Computed values

Calculations on the neutral point defect v<sub>Se</sub> in a sheet of VSe<sub>2</sub> (36-atom simulation cell) with DFT-PBEsol (remark: doubtful: the moment doesn't fit the electron count, so bands are partly filled on this k-mesh) yield a net μ<sub>spin</sub> per cell of 4.767 μB and a maximum site-projected spin moment of 0.540 μB. With DFT-PBEsol, we obtain for the point defect Nb<sub>Lu</sub> (site 2 of 2) in X1-Lu<sub>2</sub>SiO<sub>5</sub> (1-in-8 replacement) a net μ<sub>spin</sub> per cell of 2 μB. Calculations on the neutral point defect I<sub>i</sub> in monoclinic ordered In<sub>0.5</sub>Al<sub>0.5</sub>I<sub>2</sub> (space group P2<sub>1</sub>/m, monoclinic) (24-atom simulation cell) with r2SCAN+rVV10 yield a net μ<sub>spin</sub> per cell of 1 μB and a maximum site-projected spin moment of 0.312 μB. With PBEsol+D3(BJ), we obtain for Sn substituting for In in a sheet of InS (1 in 18) (remark: doubtful) a net μ<sub>spin</sub> per cell of 0.500 μB and a maximum site-projected spin moment of 0.100 μB. With DFT (r2SCAN), we obtain for Ta substituting for Np (next to 4 O and 2 S) in Np4SO3 (space group Pm-3m) (12.5% Ta) a net μ<sub>spin</sub> per cell of 26.18 μB and a maximum site-projected spin moment of 3.986 μB. Calculations on the point defect N<sub>C</sub> in tetragonal YCoC (space group P4<sub>2</sub>/mmc, tetragonal) (1-in-8 replacement) with hybrid DFT (HSE06) (remark: doubtful) yield a net μ<sub>spin</sub> per cell of 14.88 μB. Calculations on the point defect Sn<sub>Sb</sub> in orthorhombic CrSbSe<sub>3</sub> (space group Pnma, orthorhombic) (1-in-8 replacement) with DFT (r2SCAN) yield a net μ<sub>spin</sub> per cell of 23 μB and a maximum site-projected spin moment of 3.057 μB. With DFT-PBEsol, we obtain for the point defect Cs<sub>Sr</sub> (site 2 of 2) in rhombohedral Sr<sub>3</sub>Bi<sub>2</sub>S<sub>4</sub>Te<sub>2</sub> (space group R-3m, rhombohedral) (1-in-9 replacement) (remark: doubtful: the moment doesn't fit the electron count, so bands are partly filled on this k-mesh) a net μ<sub>spin</sub> per cell of 0.565 μB and a maximum site-projected spin moment of 0.224 μB. With DFT-PBEsol, we obtain for a neutral K vacancy in K2NaRhH6 (space group P-3m1) (30-atom cell) a net μ<sub>spin</sub> per cell of 1 μB and a maximum site-projected spin moment of 0.106 μB. Calculations on the point defect Sb<sub>Te</sub> (5-fold site) in β-TeI (1-in-12 replacement) with TM yield a net μ<sub>spin</sub> per cell of 1 μB and a maximum site-projected spin moment of 0.213 μB. Calculations on a neutral Cl interstitial in SnClBr (space group Pnma) (24-atom cell) with TASK (remark: doubtful) yield a net μ<sub>spin</sub> per cell of 0.333 μB and a maximum site-projected spin moment of 0.086 μB. With DFT (r2SCAN), we obtain for a neutral F vacancy in Rb2PdF2Cl2 (space group Pmm2) (28-atom cell) a net μ<sub>spin</sub> per cell of 1 μB and a maximum site-projected spin moment of 0.567 μB. With DFT (r2SCAN), we obtain for the point defect Sc<sub>Ba</sub> (10-fold site) in tetragonal Ba<sub>3</sub>SiO<sub>5</sub> (space group I4/mcm, tetragonal) (1-in-12 replacement) a net μ<sub>spin</sub> per cell of 1 μB and a maximum site-projected spin moment of 0.074 μB. With rVV10, we obtain for the point defect Nb<sub>Zr</sub> (next to 4 S and 2 Se) in monoclinic ZrSSe (space group Pm, monoclinic) (1-in-8 replacement) (remark: doubtful) a net μ<sub>spin</sub> per cell of 1 μB and a maximum site-projected spin moment of 0.508 μB. With DFT-PBEsol, we obtain for Na substituting for Ge in Gd2GeO5 (space group P21/c) (1 in 4) a net μ<sub>spin</sub> per cell of 55 μB and a maximum site-projected spin moment of 6.864 μB. With DFT (r2SCAN), we obtain for the neutral point defect V<sub>Sr</sub> in orthorhombic SrCa<sub>2</sub>WN<sub>4</sub> (space group Pmn2<sub>1</sub>, orthorhombic) (32-atom simulation cell) a net μ<sub>spin</sub> per cell of 2 μB and a maximum site-projected spin moment of 0.372 μB.